M06-2X predicts that Ba3TiSe5 (barium titanium selenide) (space group I4/mcm, no. 140) has a calculated minimum direct energy gap of 3.865 eV.

HSE predicts that Zn4InGaO7 (space group P63/mmc) (+2% uniaxial strain along [1-100]) has a calculated minimum direct energy gap of 2.744 eV.

GLLB-SC predicts that CdMgSSe (space group P3m1, no. 156) (-0.5% isotropic strain within the (0001) plane) has a calculated minimum direct energy gap of 2.803 eV.

GW (G₀W₀@r2SCAN) gives Cs2CaCd2S4 (cesium calcium cadmium sulfide) (space group C2/m, no. 12) a calculated minimum direct energy gap of 3.525 eV.

optB86b-vdW gives YIn2GaN4 (yttrium indium gallium nitride) (space group P-42m, no. 111) a calculated minimum direct energy gap of 0.970 eV.

GW (G₀W₀@PBEsol) predicts that BeCu2SiS3Se (space group Cm, no. 8) has a calculated minimum direct energy gap of 2.192 eV.

HSE predicts that Sc2S2Te (space group Immm, no. 71) (+4.5% isotropic strain within the (100) plane) has a calculated minimum direct energy gap of 2.064 eV.

HSE gives ordered Ge0.125Si0.875 (space group Cm, no. 8) (-0.8% isotropic strain within the (001) plane) a calculated minimum direct energy gap of 1.479 eV, an E(ε) − E(0) of 1.650 meV/atom and an average in-plane stress (σxx + σyy)/2 (tensile > 0) of -1.633 GPa.

HSE gives Hf2CN4 (space group P-3m1, no. 164) (+2% strain applied along the [0001] axis) a calculated minimum direct energy gap of 3.947 eV, an E(ε) − E(0) of 4.249 meV/atom and a σ (uniaxial, tension positive) of 5.796 GPa.

mBEEF gives Ba2ScBiO6 (space group R-3) (+1% biaxial strain in the (0001) plane) a calculated minimum direct energy gap of 2.107 eV.

HSE predicts that calcium oxide (ε_biax = +1.6% in the (111) plane, all other strains zero) has a calculated minimum direct energy gap of 5.656 eV. When unstrained CaO (NaCl type, Fm-3m) is measured, the smallest direct gap is 6.88 eV (single crystal, 2 K, direct gap at X point).

revTPSS predicts that Al5P2As2Sb (space group Imm2, no. 44) (under an applied pressure of 4 GPa) has a calculated minimum direct energy gap of 0.934 eV.